Computed values

According to DFT-r2SCAN, Al at an interstitial site in YZr3N4 (space group Pm-3m) (remark: with one N atom pushed out of its site) has a voltage for one added Al atom of -2.24 V and a volume that one added Al atom takes up of 27.5 Å³.
According to DFT-r2SCAN, interstitial Al in ZnBeGe2N4 (space group I-4) (remark: with one Be atom pushed out of its site, may include the filling of a band) has a voltage for one added Al atom of -1.49 V.
According to DFT-r2SCAN, interstitial Al in Ti3SiN2 (space group P63/mmc) has a voltage for one added Al atom of -0.77 V, a volume that one added Al atom takes up of 15.0 Å³ and a change of the cell's net moment with one Al atom added of 0.00 μB.
At the DFT-r2SCAN level, Al at an interstitial site in ScHf5N6 (space group C2/m) (remark: with one N atom pushed out of its site) shows a voltage for one added Al atom of -2.98 V and a volume that one added Al atom takes up of 24.4 Å³.